Calculated properties

Compound, Space group, Case, Method, Result, experiment
t-ZrO₂, -, -, GGA-PBEsol, lattice parameter a 3.584 Å; c-axis lattice parameter 5.177 Å; density 6.152 g/cm3; mean nearest-neighbour distance 2.074 Å; average nearest-neighbor distance around Zr (CN = 4) 2.074 Å, "a = 5.11 Å (tetragonal, face-centred fluorite-type cell), density 6.1 g/cm³ (tetragonal, high-temperature form)"
InGaAlP₃, "P3m1, trigonal", "substitutional zinc on the aluminum site (site 1 of 2), 1 in 6", GGA-PBEsol, lattice parameter a 3.941 Å; c-axis lattice parameter 19.45 Å; average distance from the impurity site to the 4 nearest atoms 2.366 Å; per-atom volume change ΔV/V0 -0.451 %, -
PtCu₃, "Pm3̄m, cubic", -, GGA-PBE, lattice parameter a 3.723 Å; density 12.42 g/cm3; mean nearest-neighbour distance 2.632 Å; shortest interatomic distance 2.632 Å, a = 3.682 Å (ordered Cu3Au type)
Mg₂PCl, "R3m, rhombohedral", -, GGA-PBE, lattice parameter a 4.251 Å; c-axis lattice parameter 19.94 Å, -